Q: What does the learned potential PET-MAD, at its own relaxed structure and not DFT's give for InOsTcO6 in P-421m, no. 113?
A: The volume after relaxation with a machine learning potential is 11.37 Å³/atom, the formation energy ΔEf with structures relaxed and evaluated by a machine-learned interatomic potential is -1.406 eV per atom and the energy relative to competing phases from a machine-learning potential at its own optimized geometries is 84 meV atom⁻¹.

Q: What does the learned potential PET-OMATPES, at its own relaxed structure and not DFT's give for Cs2V2S5 in I41/amd, no. 141?
A: The volume after relaxation with a machine learning potential is 29.24 Å³/atom, the formation energy ΔEf with structures relaxed and evaluated by a machine-learned interatomic potential is -1.152 eV per atom and the energy relative to competing phases from a machine-learning potential at its own optimized geometries is 145 meV atom⁻¹.